Computed values

## alpha-quartz SiO2, Sn-vacancy pair (Sn_{Si}–V_{O}), charge -1, spin 1/2, about C1 symmetry, nucleus: O with 2 Si at 1.61 to 1.64 Å, 3.66 Å from the atom with the most spin
hybrid DFT (HSE06) results
¹⁷O isotropic hyperfine coupling constant: -26.1 MHz
electron–nuclear dipolar coupling constant T for ¹⁷O (A∥ = A_iso + 2T): -3.25 MHz
¹⁷O quadrupole coupling constant: -5.18 MHz
asymmetry parameter of the electric-field-gradient (EFG) tensor: 0.27
net unpaired spin inside the atomic Voronoi polyhedron: 0.019 electrons
local s-channel spin population (PAW-sphere projection): 0.003 electrons